Calculated properties

crystal  theory  remark  result
LiC (101) covered by ScN (100)  r2SCAN+rVV10 with HSE06 band edges  -  VBO (ScN relative to LiC) 2.66 eV; CBO (ScN relative to LiC) -1.06 eV
CaCr on amorphous ZrO2  r2SCAN with HSE06 band edges  a learned potential made the glass; doubtful  Schottky barrier Φp 4.326 eV
In (101) on top of GaN (10−10)  r2SCAN+rVV10  -  interfacial distance 2.29 Å
Nb (100) on top of La2SiO5 (100)  r2SCAN+rVV10 with HSE06 band edges  this method failed a lab check: a barrier's change between two metals on one substrate  Schottky barrier Φn 1.68 eV; Schottky barrier Φp 4.56 eV